DFT results

r2SCAN+U predicts that manganese niobium vanadium oxide (Mn₂NbV₃O₁₂) (C2/m, no. 12) has a formation energy of -2.4 eV/atom.
r²SCAN gives copper silicide (Cu₂Si) (C2/c, no. 15) a formation energy of 0.0 eV/atom.
r²SCAN gives Sr₂Cu₅Al₅ intermetallic (Amm2, no. 38) a formation energy of -0.3 eV/atom.
r2SCAN+rVV10 gives Ba2ScTaSe6 (Fm-3m) a formation energy of -1.7 eV/atom.
r²SCAN predicts that potassium neptunium hafnium sulfide (K₂NpHfS₄) (P2/m, no. 10) has a formation energy of -1.8 eV/atom.
r²SCAN predicts that TaIr4Al5 (P4/mmm) has a formation energy of -0.9 eV/atom.
r2SCAN+U+rVV10 predicts that Mn₃K₂Br₂Cl₆ (R-3m, no. 166) has a formation energy of -1.7 eV/atom.
r²SCAN gives strontium lanthanum protactinium oxide (Sr₂LaPaO₆) (P2₁/c, no. 14) a formation energy of -3.6 eV/atom.
r²SCAN predicts that Au₈In₂Al intermetallic (Immm, no. 71) has a formation energy of -0.2 eV/atom.
r2SCAN+U gives rubidium chromium oxide (RbCr₄O₈) (I4/m, no. 87) a formation energy of -2.2 eV/atom.
r²SCAN predicts that HfPt₆Ag intermetallic (P4/mmm, no. 123) has a formation energy of -0.6 eV/atom.
r²SCAN predicts that hafnium titanium antimonide (HfTiSb) (Pnma, no. 62) has a formation energy of -0.6 eV/atom.
r²SCAN predicts that ScTiZnAl intermetallic (I-4m2, no. 119) has a formation energy of -0.4 eV/atom.
r²SCAN gives MgHf₅ intermetallic (P-62m, no. 189) a formation energy of 0.1 eV/atom.
r²SCAN predicts that LaRhPdSbAs (P4/nmm) has a formation energy of -1.0 eV/atom.
r²SCAN gives La3Ga2 (P4/mbm) a formation energy of -0.6 eV/atom.
r²SCAN gives Rb3K3HgF8 (R-3m) a formation energy of -2.7 eV/atom.
r²SCAN gives MnCu3Al4 (P4/mmm) a formation energy of -0.2 eV/atom.
r²SCAN predicts that nickel aluminum phosphide (Ni₅AlP) (P4/mmm, no. 123) has a formation energy of -0.5 eV/atom.
r²SCAN gives Y₂Ni₃Ga₅ intermetallic (Ibam, no. 72) a formation energy of -0.6 eV/atom.
r²SCAN predicts that Mg₂Pd₃Al₉ intermetallic (C2/c, no. 15) has a formation energy of -0.4 eV/atom.
r2SCAN+rVV10 gives barium palladium scandium selenide (BaPdScSe₃) (P2₁/m, no. 11) a formation energy of -1.7 eV/atom.
r²SCAN predicts that hafnium nickel silicide (HfNi₄Si₂) (P4₂/mnm, no. 136) has a formation energy of -0.6 eV/atom.
r2SCAN+rVV10 predicts that C₄H₄BrCsN₂O₃ (P2₁/c, no. 14) has a formation energy of -0.8 eV/atom.